Computed values

| crystal | symmetry | theory | shear modulus (Hill average) [GPa] | Young's modulus (Hill average) [GPa] | highest zone-centre vibration of the computed cell [cm⁻¹] | energy of mixing from Ta3W2Mo and Nb3W2Mo in the P4/mmm structure [meV/atom] | Poisson's ratio (Hill average) | longitudinal speed of sound in a polycrystal [km/s] |
|---|---|---|---|---|---|---|---|---|
| Ta2NbW2Mo | I4mm, no. 107 | MACE-MPA-0 (machine-learned potential) | 86.70 | 235.8 | 230.2 | 1.851 | 0.360 | 5.154 |